Task: estimate the r2SCAN result for a neutral Al-on-Sb antisite (site 1 of 3) in In2Al3Sb5 (I-4m2) (30-atom cell, from the pure elements).
Answer: E<sub>form</sub> 2.82 eV

Q: What does PBEsol give for a neutral Pt interstitial in SrPt4ZnSb (P-1) (42-atom cell, from the pure elements)?
A: The E<sub>form</sub> is 2.52 eV.

Task: estimate the r²SCAN+D3(BJ) result for a neutral O vacancy defect (v<sub>O</sub>) in PbFCl-type BiOBr (24-atom simulation cell, with respect to the elemental phases).
Answer: E<sub>form</sub> 4.06 eV

Task: estimate the r2SCAN result for a neutral As vacancy defect (v<sub>As</sub>) in tetragonal AuGeAs<sub>2</sub> (I-42d) (32-atom simulation cell, with respect to the elemental phases).
Answer: E<sub>form</sub> 1.48 eV

Task: estimate the r2SCAN result for a neutral S vacancy defect (v<sub>S</sub>) (site 4 of 6) in monoclinic NbW<sub>3</sub>S<sub>6</sub>Te<sub>2</sub> (Cm) (24-atom simulation cell, with respect to the elemental phases) (remark: doubtful: it includes the strain energy of another functional's geometry).
Answer: E<sub>form</sub> 3.72 eV

Q: What does LDA give for neutral antisite Ag on the As sublattice (Ag<sub>As</sub>) in trigonal SrCaAg<sub>2</sub>As<sub>2</sub> (P-3m1) (24-atom simulation cell, with respect to the elemental phases) (remark: doubtful: it includes the strain energy of another functional's geometry)?
A: The E<sub>form</sub> is 2.02 eV.

Task: estimate the HSE06 result for a neutral Ta vacancy in CaTa2O6 (C2/m) (36-atom cell, from the pure elements).
Answer: E<sub>form</sub> 14.99 eV

Q: What does HSE06 give for neutral N at an interstitial site (N<sub>i</sub>) in tetragonal Ta<sub>4</sub>AlS<sub>8</sub> (I-4m2) (26-atom simulation cell, with respect to the elemental phases) (remark: doubtful: it includes the strain energy of another functional's geometry)?
A: The E<sub>form</sub> is 1.72 eV.

Task: estimate the PET-OMAD-S (machine-learned potential) result for a neutral C interstitial in Y6In2CO (Fm-3m) (30-atom cell, from the pure elements).
Answer: E<sub>form</sub> 0.75 eV

Task: estimate the vdW-DF-cx result for a neutral S vacancy defect (v<sub>S</sub>) (site 1 of 2) in monoclinic Zr<sub>2</sub>InS<sub>4</sub> (P2/m) (28-atom simulation cell, with respect to the elemental phases) (remark: doubtful: it includes the strain energy of another functional's geometry).
Answer: E<sub>form</sub> 4.08 eV

Task: estimate the r2SCAN result for a neutral Pt vacancy (next to 8 Pd and 4 Pt) in Pt3Pd4Au (C2/m) (32-atom cell, from the pure elements).
Answer: E<sub>form</sub> 1.32 eV

Task: estimate the PET-OMat-S (machine-learned potential) result for a neutral Ir vacancy defect (v<sub>Ir</sub>) (12-fold site) in tetragonal Sc<sub>2</sub>Ir<sub>5</sub>P<sub>2</sub> (P4/mmm) (36-atom simulation cell, with respect to the elemental phases).
Answer: E<sub>form</sub> 1.82 eV